Simulation summary

Calculations on TlCu3In6SiTe13 (space group P1) with an optimally tuned hybrid (PBE-based, with a spin-orbit correction) yield a min. direct gap minus E_g (optimally tuned hybrid DFT) of 0.08 eV.
With an optimally tuned hybrid (PBE-based, with a spin-orbit correction), we obtain for In₂TiSe₅ (space group P1̄, triclinic) a min. direct gap minus E_g (optimally tuned hybrid DFT) of 0.04 eV.
With an optimally tuned hybrid (PBE-based, with a spin-orbit correction), we obtain for Ga₂GeS (space group I4̄2d, tetragonal) a min. direct gap minus E_g (optimally tuned hybrid DFT) of 0.00 eV.
With an optimally tuned hybrid (PBE-based, with a spin-orbit correction), we obtain for CsZnAuTe₂ (space group Cmme, orthorhombic) a min. direct gap minus E_g (optimally tuned hybrid DFT) of 0.50 eV.
With an optimally tuned hybrid (PBE-based, with a spin-orbit correction), we obtain for (Se₂S₂)(SO₃F)₂ (space group P1̄, triclinic) a min. direct gap minus E_g (optimally tuned hybrid DFT) of 0.07 eV.
Calculations on Cs2La2(SeO3)(TeO3)I4 (space group Pm) with an optimally tuned hybrid (PBE-based, with a spin-orbit correction) yield a min. direct gap minus E_g (optimally tuned hybrid DFT) of 0.12 eV.
Calculations on Ag₂BeGeSe₄ (space group I4̄, tetragonal) with an optimally tuned hybrid (PBE-based, with a spin-orbit correction) yield a min. direct gap minus E_g (optimally tuned hybrid DFT) of 0.01 eV.
With an optimally tuned hybrid (PBE-based), we obtain for zinc-blende beryllium oxide a min. direct gap minus E_g (optimally tuned hybrid DFT) of 0.85 eV, a tuned short-range Hartree–Fock exchange fraction of 36.6 % and a spatial spread of the Wannier orbital on which the hybrid functional is tuned of 0.81 Å².
Calculations on Cs₅Ta₂Nb₃O₁₀F₁₀ (space group Cm, monoclinic) with an optimally tuned hybrid (PBE-based, with a spin-orbit correction) yield a min. direct gap minus E_g (optimally tuned hybrid DFT) of 0.03 eV.
With an optimally tuned hybrid (PBE-based), we obtain for Li₂Ca₈O₉ (space group R3̄m, rhombohedral) a min. direct gap minus E_g (optimally tuned hybrid DFT) of 0.43 eV, a tuned short-range Hartree–Fock exchange fraction of 29.1 % and a spatial spread of the Wannier orbital on which the hybrid functional is tuned of 1.16 Å².
Calculations on AgGaSi₂P₄ (space group I4̄, tetragonal) with an optimally tuned hybrid (PBE-based, with a spin-orbit correction) yield a min. direct gap minus E_g (optimally tuned hybrid DFT) of 0.07 eV.
Calculations on CuCdBS₃ (space group Cc, monoclinic) with an optimally tuned hybrid (PBE-based, with a spin-orbit correction) yield a min. direct gap minus E_g (optimally tuned hybrid DFT) of 0.26 eV.
Calculations on Ge₁₁Si₃Se₂₀S₈ (space group P222, orthorhombic) with an optimally tuned hybrid (PBE-based, with a spin-orbit correction) yield a min. direct gap minus E_g (optimally tuned hybrid DFT) of 0.06 eV.
Calculations on Al₄As₂S₃ (space group Cc, monoclinic) with an optimally tuned hybrid (PBE-based, with a spin-orbit correction) yield a min. direct gap minus E_g (optimally tuned hybrid DFT) of 0.00 eV.
With an optimally tuned hybrid (PBE-based, with a spin-orbit correction), we obtain for Cu5Ga2Al3O10 (space group R-3m) a min. direct gap minus E_g (optimally tuned hybrid DFT) of 0.96 eV.
Calculations on SrTi(BO₃)₂ (space group R3̄, rhombohedral) with an optimally tuned hybrid (PBE-based, with a spin-orbit correction) yield a min. direct gap minus E_g (optimally tuned hybrid DFT) of 0.12 eV.